Computed values

With DFT (PBEsol), we obtain for NiCo(10-10) in No. 166 (film 3.5 angstroms in thickness) a workfunction of 4.79 eV.
With DFT (PBEsol), we obtain for AlNi2Mn(110) in No. 225 (film 6.1 angstroms in thickness) a workfunction of 4.81 eV.
With DFT-LDA, we obtain for Ag2Y(100) in No. 139 (film 9.1 angstroms in thickness) a workfunction of 3.79 eV.
With PBE+D3(BJ), we obtain for an atomically thin sheet of TiTaS2Se2 in No. 12 (2-layer-thick film) a workfunction of 5.10 eV.
Calculations on SnOsS(100) in No. 31 (film 4.6 angstroms in thickness) with DFT (PBEsol) yield a workfunction of 4.37 eV.
Calculations on a (10-10) film of SnCu (about 11 Å thick, with Ti for the outermost Sn) with DFT (PBEsol) yield a workfunction of 4.81 eV.
With DFT (PBEsol), we obtain for SnTi2(11-20) in No. 194 (film 7.0 angstroms in thickness) a workfunction of 4.34 eV.
Calculations on AlZnV2(110) in No. 123 (film 3.7 angstroms in thickness) with DFT (PBE) yield a workfunction of 3.50 eV.
Calculations on a (100)-oriented film of Mo3Ti2 (approximately 13 Å thick, {211} in cubic notation) with DFT (PBEsol) yield a workfunction of 3.51 eV.
Calculations on MoHfSi(001) in No. 62 (film 16.3 angstroms in thickness) with DFT (PBE) yield a workfunction of 4.33 eV.
With HSE06 hybrid DFT, we obtain for OsSbS(001) in No. 14 (film 11.6 angstroms in thickness) a workfunction of 4.86 eV.
With DFT (PBE), we obtain for Sn4Ni3(110) in No. 12 (film 7.8 angstroms in thickness) a workfunction of 4.43 eV.
With DFT (PBE), we obtain for Sn2Pb2Au(100) in No. 41 (film 10.4 angstroms in thickness) a workfunction of 4.02 eV.
With r2SCAN meta-GGA, we obtain for MnP-type PdSi(010) in No. 62 (film 3.4 angstroms in thickness) a workfunction of 4.61 eV.
Calculations on a sheet of Hf3TiSe8 with DFT (PBEsol) yield a workfunction of 5.28 eV.
With DFT (PBE), we obtain for the (010) surface of TaNbW2O8 in Cmm2 (7.0 Å film) a workfunction of 5.02 eV.